Calculated properties

Calculations on a Zn atom (bonded to 3 O; 3.45 Å from the defect) at an O vacancy (charge +2; the missing O was bonded to 4 Zn; nearest metals Zn at 1.9 Å, Zn at 2.2 Å, Zn at 2.5 Å, Zn at 2.5 Å and Zn at 3.3 Å) in amorphous InZnO_x (In/Zn = 1/5) with HSE06 on r2SCAN geometries (remark: such values missed their lab check; a learned potential made the glass) yield a nuclear quadrupole coupling constant C_Q of ⁶⁷Zn of 53.8 MHz.
With r²SCAN, we obtain for an O atom (bonded to 3 In; 3.06 Å from the defect) at interstitial H (charge -1; as H on metal; nearest metals In at 1.8 Å, In at 2.2 Å, Zn at 2.4 Å, Ga at 3.1 Å and Ga at 3.3 Å) in InGaZnO4 in the amorphous phase (remark: such values missed their lab check; a learned potential made the glass; usually not the lowest form at this charge; includes a lasting rearrangement of the glass) a C_Q (e²qQ/h) of ¹⁷O of 4.83 MHz and a quadrupolar asymmetry parameter ηQ of 0.50.
With harmonic transition-state theory on rev-vdW-DF2, we obtain for the cleavage of Si3H8* into SiH3SiH2SiH2* and H* on the (111) face of Ni/Si-terminated NiSi predosed with 1.3 iPr-amd per square nanometre (1.54 nm² cell, iPr-amd: N,N'-diisopropylacetamidinate) (remark: this method missed its lab check on clean surfaces' barriers; an adsorbed state may be short-lived; only a state on top of the layer, and a chemisorbed one may have been missed; it may split as it lands; getting through the layer probably has a higher barrier) a log10 of the forward rate constant in s⁻¹ at 200 °C of 11.6, a log10 of the forward rate constant in s⁻¹ at 300 °C of 11.6 and a log10 of the forward rate constant in s⁻¹ at 400 °C of 11.6.
Calculations on a Zr_Al center in Al2SbAs (P-4m2, no. 115) (an ordered alloy) with DD-RSH-CAM (remark: this method missed its lab check on levels) yield an emission linewidth at room temperature for hole capture by the 0 charge state of 0.21 eV.
With rev-vdW-DF2, we obtain for an ordered monolayer of the thiol C12H26S (R-SH → RS* + H*, R = dodecyl, H* on a surface anion) on clean MgO(100) surface (4.55 molecules per nm², 2 per cell) (remark: not checked against measurements; protons moved, so the layer isn't quite the equation's product) a per-molecule reaction energy ΔEr (from the uncoated surface and gaseous reactant, ΔEr < 0 favorable) of -1.46 eV and a monolayer formation energy per unit area from the uncoated surface and the gas (negative if favourable) of -6.6 eV/nm².
With r2SCAN+rVV10, we obtain for the etch step (*Ge)GeF3 + H2O(g) → *GeH + GeF3(OH)(g) (H2O breaking the last Ge-Ge back bond; once the site has reacted with 2 F2) on Ge(110) surface with each topmost Ge atom bonded to one F atom (1.36 nm² cell) (remark: may include the relief of strain in an etched pit; other bonds change too) a dipole moment change Δμz per cell (z pointing out of the surface, after minus before the step, any volatile product removed) of 0.13 e Å.
With harmonic transition-state theory on rev-vdW-DF2, we obtain for the reaction Mo(CH2CHCH2)Cp(CO)2* → Mo(cyclo[CCHCHCHCH])(CH2CHCH2)(CO)2* + H* on Mo(110) precovered with 9.1 CO per nm² (1.75 nm² cell) (remark: this method missed its lab check on clean surfaces' barriers; the barrier may be far too high, as the path may not begin at the reactant's lowest pose; may be too fast, as any rise to the separated fragments isn't counted) a log10 of the forward rate constant in s⁻¹ at 200 °C of -9.1, a log10 of the forward rate constant in s⁻¹ at 300 °C of -5.1 and a log10 of the forward rate constant in s⁻¹ at 400 °C of -2.2.
With r2SCAN+rVV10, we obtain for the reaction Ge-Se + HCl → Ge-Cl + H-Se of one molecule with one Ge-Se bond in GeSe glass (at one 2.4 Å bond picked as typical, with the attacked Ge bonded to 2 Se and 2 Ge, and the leaving Se to 2 Ge at an angle of 96° to the bond) (remark: this method missed its lab check on reaction energies; a learned potential made the glass; the attacked bond doesn't fully break) an energy of the product minus that of the free molecule plus the empty glass of 1.07 eV.
Calculations on Ca on Nb's site in B-Nb2O5 (C2/c) with DD-RSH-CAM yield a classical energy barrier to non-radiative electron capture by the defect in charge state -2 of 0.05 eV.
With r2SCAN on HSE06 geometries, we obtain for Y_Al–Y_Al in α-Al2O3 (charge -1, spin 1/2, about C1 symmetry, nucleus: Al with 6 O at 1.81 to 1.99 Å, 4.73 Å from the atom with the most spin) a ²⁷Al CQ of -4.81 MHz and a local spin population from Voronoi analysis of 0.009 electrons.
Calculations on gas-phase ligand exchange between MoCl4 and Al(C2H5)3 to form Mo(C2H5)Cl3 and Al(C2H5)2Cl with ωB97X-D3(BJ) yield a bond length r(Mo–Cl) (reactant 1, reacting bond) of 2.22 angstrom, a first-reactant Mayer bond order for the Mo–Cl bond that undergoes reaction of 1.12, a Hirshfeld atomic charge on molybdenum in reactant 1 of 0.61 e, a length of the reacting Al–C bond in the second reactant of 1.96 angstrom, a Mayer bond order (MBO) of the reactive Al–C bond in the second reactant of 1.03 and a Hirshfeld charge on Al in the second reactant of 0.57 e.
With LAK on r2SCAN geometries, we obtain for SiGe (F-43m) with Be on 1.56% of the Ge sites (3.7×10²⁰ cm⁻³) (ordered alloy, periodic array of neutral dopants, at the undoped r2SCAN lattice, no spin-orbit coupling) (remark: not checked against measurements) an E_VBM − EF of the pure host at equal hole concentration with a homogeneous compensating background charge of 0.289 eV.
Calculations on a Mg_Al center in rhombohedral LaAlO3 (net spin 3 μB at charge +2 and 2 μB at charge +1) with HSE (remark: the carrier changes its orbital on the way; from an extrapolated curve; such barriers missed their lab check, and real ones can be far lower) yield a classical hole capture barrier at charge +1 from the configuration coordinate diagram of 0.18 eV and a Marcus barrier for valence-band hole capture by the +1 charge state of 0.21 eV.
With HSEsol, we obtain for vanadium replacing Si adjacent to Sc replacing Si in 4H-SiC (P63mc, no. 186) (in its lowest form at each charge) (remark: its two charges lie on unlike sites or axes; not checked against measurements) a transition level ε(+/0) measured from the VBM of 0.03 eV, a shift per unit pressure of the (+1/0) defect level measured from the valence band edge, ET − EV of 3 meV/GPa and a pressure coefficient of EC − ε(+1/0) of -1 meV/GPa.
Calculations on Cl_O–Ca_Ga in beta-Ga2O3 (C2/m, no. 12) (charge 0, on the Ga site with 6 O at 1.94 to 2.07 Å and the O site with 3 Ga at 1.84 to 1.94 Å, atom: Cl with 2 Ga at 2.24 to 2.39 Å, 1 Ca at 2.55 Å and 3 O at 2.74 to 2.85 Å, part of the defect) with r2SCAN ΔSCF (remark: such values missed their lab check, which had only other elements) yield a Cl 2p XPS chemical shift vs. Cl on the O site (q = +1) of -0.49 eV, an initial-state contribution to the Cl 2p core-level shift relative to substitutional Cl on the O site in charge state +1 of -0.61 eV and a final-state relaxation contribution to the Cl 2p BE shift (reference: Cl on the O sublattice at charge +1) of 0.12 eV.
With r2SCAN with a full core hole, we obtain for an O atom (neighbours Ga at 1.86 Å (which has 4 O), Ga at 1.90 Å (5 O), In at 2.10 Å (6 O)) in amorphous In-Ga oxide (In:Ga = 1:1) (defect-free, quenched sample 7, 1 eV broadening, energy scale calibrated to ZnO's measured peak) (remark: such values missed their lab check; a learned potential made the glass) an O K-edge XANES onset energy at σ = 0.25 Mb of 532.48 eV, an E_centroid (O K-edge XAS, 528–548 eV) of 538.97 eV, a position of the 1st of 2 absorption peaks at the O K edge of 534.3 eV and a hν at the 2nd of 2 O K-edge absorption maxima of 538.6 eV.